Calculated properties

Task: estimate the r²SCAN+rVV10 and r²SCAN result for germanium difluoride in P2_12_12_1.
Answer: electron polaron coupling constant α 5.52, Fröhlich α (holes) 7.96 and effective LO phonon energy ħω_LO 41 meV

Q: What does r²SCAN+rVV10 give for Sr3TeS2 in P-3m1?
A: The constant-volume specific heat capacity at 298 K is 0.316 J/(g K).

Task: estimate the r²SCAN+rVV10 and r²SCAN result for Hg3H2As2O8 in C2/c.
Answer: electron polaron coupling constant α 2.61, polaronic binding energy of a conduction electron 108 meV, polaron-renormalized electron effective mass 1.2 m0, Fröhlich α (holes) 3.56, polaronic binding energy of a hole 152 meV and polaron-renormalised hole mass 3.3 m0

Task: estimate the r2SCAN meta-GGA result for TaNbMn2 in P4/mmm.
Answer: electrical resistivity along the a axis at 300 K 5.0 μΩ cm and ρc(300 K) 5.0 μΩ cm

Q: What does HSE06 with spin–orbit coupling give for electrons as charge carriers in α-BaZr(PO4)2 in C2/m?
A: The Seebeck coefficient S at T = 900 K and doping concentration 1e+18 cm⁻³ is -768 uV/K, the Seebeck coefficient S at T = 900 K and doping concentration 1e+19 cm⁻³ is -570 uV/K, the Seebeck coefficient S at T = 900 K and doping concentration 1e+20 cm⁻³ is -371 uV/K and the Seebeck coefficient S at T = 900 K and doping concentration 1e+21 cm⁻³ is -169 uV/K.

Task: estimate the r²SCAN+U result for AgMnF4 in P21/c.
Answer: enthalpy of formation -2.3 eV/atom

Task: estimate the r2SCAN meta-GGA result for NdScGe in I4/mmm.
Answer: percentage change in lattice constant a for a volume change of 1% 0.35 and Δc/c (%) per 1% ΔV/V 0.30

Q: What does r²SCAN with spin–orbit coupling give for La2ReO5 in I4/m (remark: The undoped crystal's own electrons and holes change the coefficient by 10 μV/K or more up to 10¹⁹ per cm³ at 900 K, and the second set's often at heavier doping and lower temperature too. Those values hang on the gap, and on giving electrons and holes the same relaxation time. r2SCAN usually makes a gap too narrow. HSE06 gives these bands a gap of 1.98 eV)?
A: The S (undoped, τ ∝ 1/DOS, 600 K) is 462 uV/K and the S (undoped, τ ∝ 1/DOS, 900 K) is 361 uV/K.